Simulation summary

With DFT-PBEsol, we obtain for AlGaCuAu (#216) (remark: without LO-TO splitting) a highest-frequency Γ mode without LO–TO splitting of 207 cm^-1.
With PET-OMat-S (machine-learned potential), we obtain for NbTiSb (#129) a Debye temperature (elastic) of 371.6 K.
With DFT-r2SCAN, we obtain for CdMg3RbP3 (#25) (on the lattice of CsMg3CdP3) (remark: doubtful) an orientationally averaged effective hole mass (harmonic average) of 0.916 mₑ.
Calculations on Cd4SSe2Te (P2/m) with PET-OMAD-S (machine-learned potential) yield a cell volume per atom of 23 Å³/atom.
Calculations on vanadium aluminum carbide MAX phase (#194) (-2.4% biaxial strain in the (11-20) plane) with vdW-DF2 yield a cell volume per atom of 12 Å³/atom.
Calculations on Sn6H18F2N2Pd (#12) (at 3 GPa) with MN15 yield a theoretical electronic band gap of 4.7 eV.
With RS-DDH, we obtain for Mg2ZrSiO6 (R3) a theoretical lowest direct band-gap energy E_dir of 7.303 eV.
With PET-OMat-S (machine-learned potential), we obtain for Co9ZrHf2 (#166) an elastic modulus C44 of 70.41 GPa, an isotropic Poisson ratio (VRH) of 0.301, a longitudinal wave velocity of the polycrystalline aggregate of 5.042 km s⁻¹, a shear sound speed (polycrystalline) of 2.691 km s⁻¹ and a Debye temperature (elastic) of 380.7 K.
With DFT-r2SCAN, we obtain for CdNa2GeSe3Te (#8) a cell volume per atom of 28 Å³/atom.
Calculations on BiSnAg (#107) with DFT-HSE06 (remark: doubtful) yield an average vF of 11.30 10⁵ m/s.
With SevenNet-l3i5 (machine-learned potential), we obtain for PbGeSi (P-3m1) a lowest ω_opt(Γ) (< 0 if imaginary) of 13.75 cm^-1.
With r2SCAN+rVV10, we obtain for GeH3BCl5PSn (#11) (at 1 GPa) a theoretical electronic band gap of 2.3 eV.
Calculations on MoLaN2 (#166) with MACE-MPA-0 (machine-learned potential) yield a ΔEf of -0.8 eV per atom.
With DFT-PBEsol, we obtain for GaZnAgSe3 (#8) (+1.5% uniaxial strain along [010]) a strain-induced change in total energy of 0.943 meV atom⁻¹, a tension-positive uniaxial stress of 0.848 GPa and an average DOS within approximately ±0.2 eV of the Fermi level of 0.036 states/eV per atom.
Calculations on Rb3TeO3F3 (#146) (on the lattice of Cs3TeO3F3) with DFT-PBEsol yield a theoretical electronic band gap of 2.4 eV.
With DFT-HSE06, we obtain for Li8Ge (I4/mmm) (remark: doubtful: it includes the strain energy of another functional's geometry) a ΔEf of -0.1 eV per atom.